Computed values

## Zr5Mo (space group Cmmm)
rVV10 results
DOS near E_F (about ±0.2 eV): 1.246 states/eV per atom